Compound & Symmetry & Case & Functional & Remark & Result \\
\hline
MgY2Cu2 (100) surface & P4/mbm, #127 & 7.6 Å thick & HISS+SOC & doubtful & electronic density of states near the Fermi level (within about 0.2 eV) 0.648 states/eV per atom \\
MgLaNi2P2 (11-20) surface & P-3m1, #164 & 7.9 Å thick & LDA & - & electronic density of states near the Fermi level (within about 0.2 eV) 0.613 states/eV per atom \\
MgYAu2 (10-10) surface & P6_3/mmc, #194 & 12.0 Å thick & r2SCAN+SOC & doubtful & electronic density of states near the Fermi level (within about 0.2 eV) 0.510 states/eV per atom \\
Au6AgIn3 (100) surface & P2_1/m, #11 & 8.2 Å thick & MS0 & - & electronic density of states near the Fermi level (within about 0.2 eV) 0.264 states/eV per atom \\
La6AlSb2 & P-62m, #189 & - & optB88-vdW & - & electronic density of states near the Fermi level (within about 0.2 eV) 1.342 states/eV per atom \\
CaTaGe & P4/nmm & (101) surface, 10.8 Å film & LDA & - & electronic density of states near the Fermi level (within about 0.2 eV) 0.690 states/eV per atom \\
BaRuIrGe2 (100) surface & I-4m2, #119 & 12.8 Å thick & HSE & - & electronic density of states near the Fermi level (within about 0.2 eV) 0.274 states/eV per atom \\
Mg4Ag3 (100) surface & I4/mmm, #139 & 8.3 Å thick & HSE & - & electronic density of states near the Fermi level (within about 0.2 eV) 0.297 states/eV per atom \\
L12 ScRh3 (111) surface & - & 6.7 Å thick & optB88-vdW & - & electronic density of states near the Fermi level (within about 0.2 eV) 1.239 states/eV per atom \\
LaHfAu2Ga2 & P-6m2 & (11-20) surface, 4.4 Å film & r²SCAN & - & electronic density of states near the Fermi level (within about 0.2 eV) 1.095 states/eV per atom \\
HfVO4 & P21/c & (001) surface, 9.7 Å film & GGA-PBEsol & - & electronic density of states near the Fermi level (within about 0.2 eV) 0.372 states/eV per atom; DOS spin polarization near E_F 100 %; max. atomic spin moment m_s 0.980 μB \\
TaV2N (001) surface & C2/m, #12 & 11.3 Å thick & GGA-PBEsol & - & electronic density of states near the Fermi level (within about 0.2 eV) 0.791 states/eV per atom; DOS spin polarization near E_F -13.45 % \\
PdAgF4 (001) surface & P2_1/c, #14 & 8.4 Å thick & r²SCAN & doubtful: a missing or small moment may come from starting with too little spin, or none & electronic density of states near the Fermi level (within about 0.2 eV) 0.724 states/eV per atom \\
Au4Cu & I4/mmm & (101) surface, 5.7 Å film & HSE & - & electronic density of states near the Fermi level (within about 0.2 eV) 0.261 states/eV per atom \\
CaHgSn & P63mc & (10-10) surface, 8.3 Å film & r²SCAN & - & electronic density of states near the Fermi level (within about 0.2 eV) 0.565 states/eV per atom \\
TiSnTaS6 & Cm, #8 & two-dimensional crystal, thickness 1 layer & rev-vdW-DF2 & - & electronic density of states near the Fermi level (within about 0.2 eV) 0.299 states/eV per atom \\
MnPt7Si2 (100) surface & I4/mmm, #139 & 7.9 Å thick & HSE & not the ground state & electronic density of states near the Fermi level (within about 0.2 eV) 0.391 states/eV per atom; DOS spin polarization near E_F -8.81 %; max. atomic spin moment m_s 4.528 μB \\
Nb2WSi2 & P4/mbm, #127 & - & LDA & - & electronic density of states near the Fermi level (within about 0.2 eV) 0.573 states/eV per atom \\
NbPt3 & - & (100)-oriented slab, ~9 Å thick, outermost Pt replaced by Ni & GGA-PBEsol & - & electronic density of states near the Fermi level (within about 0.2 eV) 0.711 states/eV per atom \\
NdRu2Ge2 & I4/mmm & (100) surface, 8.4 Å film & GGA-PBEsol & - & electronic density of states near the Fermi level (within about 0.2 eV) 0.925 states/eV per atom \\
ScGe2 & Cmcm & (100) surface, 3.9 Å film & HSE & - & electronic density of states near the Fermi level (within about 0.2 eV) 0.712 states/eV per atom \\
Pt5NiGe4 & Amm2, #38 & - & r²SCAN & - & electronic density of states near the Fermi level (within about 0.2 eV) 0.402 states/eV per atom \\
Ba3Pd4Zn4 (001) surface & I-43m, #217 & 7.9 Å thick & r²SCAN & - & electronic density of states near the Fermi level (within about 0.2 eV) 0.470 states/eV per atom \\
Hf2CoSi2 (010) surface & C2/m, #12 & 7.7 Å thick & GGA-PBEsol & - & electronic density of states near the Fermi level (within about 0.2 eV) 0.842 states/eV per atom \\
Rh5Cu & C2/m & (110) surface, 13.6 Å film & r²SCAN & - & electronic density of states near the Fermi level (within about 0.2 eV) 1.589 states/eV per atom \\
BaMg2AgSi (100) surface & I4mm, #107 & 4.5 Å thick & HSE & - & electronic density of states near the Fermi level (within about 0.2 eV) 0.398 states/eV per atom \\
Nb4AlSiC2 (11-20) surface & P-6m2, #187 & 4.7 Å thick & r²SCAN & - & electronic density of states near the Fermi level (within about 0.2 eV) 0.415 states/eV per atom \\
VMo2CrN4 (11-20) surface & P3m1, #156 & 4.2 Å thick & r2SCAN+rVV10 & - & electronic density of states near the Fermi level (within about 0.2 eV) 0.600 states/eV per atom \\
RhSn2 (101) surface & I4/mcm, #140 & 6.4 Å thick & rev-vdW-DF2 & - & electronic density of states near the Fermi level (within about 0.2 eV) 0.505 states/eV per atom \\
W3CrB4 & Imm2 & - & v2-sregTM & - & electronic density of states near the Fermi level (within about 0.2 eV) 0.422 states/eV per atom \\
Ni2Cu (001) surface & I4_1/amd, #141 & 20.9 Å thick & GGA-PBEsol & - & electronic density of states near the Fermi level (within about 0.2 eV) 1.265 states/eV per atom; DOS spin polarization near E_F -65.61 %; max. atomic spin moment m_s 0.608 μB \\
LaIrZn & P-6m2 & (11-20) surface, 4.3 Å film & r²SCAN & doubtful & electronic density of states near the Fermi level (within about 0.2 eV) 0.371 states/eV per atom \\